DFT results

P4/nmm BaHI(001) on Fm-3m RaF2(110) by r²SCAN+rVV10 -> interface separation energy 0.15 J m-2, minimum interfacial distance 3.72 Å, interface dipole potential step ΔV -0.02 eV
film of cubic TiN(100) on cubic MnO(100) by r²SCAN+rVV10 (remark: this method failed a lab check: work of separation) -> interface separation energy 2.63 J m-2
Pca21 Bi2MoO6(100) on Fd-3m MgAl2O4(110) by r²SCAN+rVV10 -> interface separation energy 1.88 J m-2, minimum interfacial distance 1.83 Å, interface dipole potential step ΔV 0.18 eV
Fm-3m Al(100) on P42/mnm CrO2(100) by r²SCAN+rVV10 -> interface separation energy 4.11 J m-2, minimum interfacial distance 1.77 Å, contact potential -2.14 eV
film of bcc Nb(100) on X1-La2SiO5(100) by r²SCAN+rVV10 (remark: this method failed a lab check: work of separation) -> interface separation energy 1.65 J m-2
film of cubic TmAu(111) on monoclinic In2Ge2O7(010) by r²SCAN+rVV10 (remark: this method failed a lab check: work of separation) -> interface separation energy 3.08 J m-2
film of orthorhombic AlGaN2(100) [wurtzite (11-20)] on tetragonal CuBSe2(101) by r²SCAN+rVV10 -> interface separation energy 1.26 J m-2, minimum interfacial distance 1.94 Å, interface dipole potential step ΔV -0.54 eV
film of cubic LaAlO3(100) on kesterite Cu2ZnSnS4(001) by r²SCAN+rVV10 -> interface separation energy 1.50 J m-2, minimum interfacial distance 2.03 Å, interface dipole potential step ΔV -0.48 eV
film of monoclinic InNbO4(010) on tetragonal BaWO4(101) by r²SCAN+rVV10 -> interface separation energy 0.72 J m-2, minimum interfacial distance 2.21 Å, interface dipole potential step ΔV 1.82 eV
film of trigonal BiPO4(0001) on hexagonal BN(0001) by r²SCAN+rVV10 -> interface separation energy 0.27 J m-2, minimum interfacial distance 2.72 Å, interface dipole potential step ΔV 0.17 eV
In(101) on HfC(001) (rock salt structure) by r²SCAN+rVV10 -> work of interfacial separation per unit area 1.59 J m-2, work of adhesion (capped at twice the metal surface energy) 1.03 J m-2, wetting angle 0 degrees, interface spacing 2.45 Å
film of fcc Au(100) on rock-salt GdSb(100) by r²SCAN+rVV10 -> interface separation energy 1.82 J m-2, minimum interfacial distance 2.64 Å, contact potential 1.03 eV
Ia-3 In2O3(110) on Cmcm CaPtO3(110) by r²SCAN+rVV10 -> interface separation energy 2.12 J m-2, minimum interfacial distance 2.05 Å, interface dipole potential step ΔV -0.56 eV
film of rhombohedral CuAlO2(01-12) on cubic AlAs(110) by r²SCAN+rVV10 -> interface separation energy 0.68 J m-2, minimum interfacial distance 1.80 Å, interface dipole potential step ΔV -0.72 eV
Nb(110) on top of Ti-terminated Ti2SC(0001) by r²SCAN+rVV10 -> work of interfacial separation per unit area 4.15 J m-2, work of adhesion (capped at twice the metal surface energy) 4.15 J m-2, wetting angle 48 degrees, interface spacing 2.53 Å
film of orthorhombic Sr2Ta2O7(010) on trigonal Se(10-10) by r²SCAN+rVV10 -> interface separation energy 0.32 J m-2, minimum interfacial distance 2.97 Å, interface dipole potential step ΔV 0.42 eV
R-3m PtTe(0001) on Pn-3m Cu2O(111) by r²SCAN+rVV10 (remark: this method failed a lab check: work of separation) -> interface separation energy 0.87 J m-2
film of ferroelectric orthorhombic HfO2(100) on triclinic HfZrO4(001) [baddeleyite (001)] by r²SCAN+rVV10 -> interface separation energy 3.62 J m-2, minimum interfacial distance 2.12 Å, interface dipole potential step ΔV 0.37 eV
film of cubic Ir(110) on cubic GaN(110) by r²SCAN+rVV10 (remark: this method failed a lab check: work of separation) -> interface separation energy 2.88 J m-2
C2/m CuAl(10-1) on Pnma TcP3(100) by r²SCAN+rVV10 (remark: this method failed a lab check: work of separation) -> interface separation energy 1.98 J m-2
film of cubic BN(100) on HfO2(010) [Pbca] by r²SCAN+rVV10 -> interface separation energy 4.90 J m-2, minimum interfacial distance 1.55 Å, interface dipole potential step ΔV 4.66 eV
film of TiO2(101) [I41/amd] on tetragonal InGaAs2(100) [zincblende (110)] by r²SCAN+rVV10 -> interface separation energy 0.31 J m-2, minimum interfacial distance 2.45 Å, interface dipole potential step ΔV 0.15 eV
film of tetragonal CuAl2(110) on WC-type MoP(10-11) by r²SCAN+rVV10 -> interface separation energy 3.36 J m-2, minimum interfacial distance 2.32 Å, contact potential 0.15 eV
Cd(0001) on top of W-terminated WC(0001) by r²SCAN+rVV10 -> work of interfacial separation per unit area 2.26 J m-2, work of adhesion (capped at twice the metal surface energy) 0.92 J m-2, wetting angle 0 degrees, interface spacing 2.63 Å
film of trigonal La2O3(0001) on monoclinic MgV2O6(001) by r²SCAN+rVV10 -> interface separation energy 1.41 J m-2, minimum interfacial distance 1.78 Å, interface dipole potential step ΔV -1.26 eV
film of cubic ZnS(100) on orthorhombic Sb2Se3(100) by r²SCAN+rVV10 -> interface separation energy 0.32 J m-2, minimum interfacial distance 2.49 Å, interface dipole potential step ΔV 0.79 eV
Pt3Sn(111) on top of Ti-terminated TiB2(0001) by r²SCAN+rVV10 -> work of interfacial separation per unit area 5.12 J m-2, wetting angle 0 degrees, interface spacing 2.30 Å
film of B2 VTc(110) on orthorhombic Sb2S3(101) by r²SCAN+rVV10 (remark: this method failed a lab check: work of separation) -> interface separation energy 2.95 J m-2
P-3m1 Sc2C(01-11) on I4/mmm WSi2(001) by r²SCAN+rVV10 -> interface separation energy 3.71 J m-2, minimum interfacial distance 1.81 Å, contact potential -1.42 eV
film of orthorhombic Nb2C(100) on hexagonal ZnO(10-10) by r²SCAN+rVV10 (remark: this method failed a lab check: work of separation) -> interface separation energy 3.21 J m-2
Cmcm NbB(111) on R-3m GeSb2Te4(0001) by r²SCAN+rVV10 (remark: this method failed a lab check: work of separation) -> interface separation energy 1.47 J m-2
film of cubic Ir(111) on hexagonal GaS(0001) by r²SCAN+rVV10 (remark: this method failed a lab check: work of separation) -> interface separation energy 0.79 J m-2